hafnium zirconium oxide (HfZrO₄) in Pc, Cr replacing Hf, net magnetization 2 μB (q = 0), 3 μB (q = -1) by r2SCAN + one-dimensional multiphonon theory with HSE06 coupling (remark: such values missed their lab check badly, and real capture can be far faster) -> direct NMP electron capture cross section, 300 K, charge state 0 4e-22 cm²
cubic Y₂O₃ in Ia3̄, Si replacing Y, Y site surrounded by 6 O atoms averaging 2.28 Å away, m_tot(q = 0) = 1 μB, m_tot(q = -1) = 0 μB, q = 0 not in its ground-state configuration by r2SCAN + one-dimensional multiphonon theory with HSE06 coupling (remark: it has rearranged away from the named sites; one charge is never the lowest (negative U); such values missed their lab check badly, and real capture can be far faster) -> direct NMP electron capture cross section, 300 K, charge state 0 5.1e-14 cm²